When Ru<sub>i</sub> in Si (charge +1, spin 1/2, about D2d symmetry, nucleus: Si with 4 Si at 2.35 to 2.38 Å and 1 Ru at 2.77 Å, 2.77 Å from the atom with the most spin, mean of 2 alike) is calculated with HSE, the spin density integrated over the atom's Voronoi cell is 0.015 electrons, the p-projected spin magnetization within the atom's PAW sphere is -0.003 electrons and the atomic d spin population ρ<sub>d</sub> (PAW sphere) is 0.006 electrons.